Calculated properties

Crystal; Symmetry; Theory; Result
Rb2KPb2F7; C2/m; r2SCAN; "mean Bader basin volume (Rb) 28.1 Å³; mean Bader basin volume (K) 22.1 Å³; mean Bader basin volume (Pb) 21.9 Å³; mean Bader basin volume (F) 18.2 Å³"
Nb2Fe3Ge; R-3m; r2SCAN; "mean Bader basin volume (Nb) 15.0 Å³; mean Bader basin volume (Fe) 12.6 Å³; mean Bader basin volume (Ge) 15.6 Å³"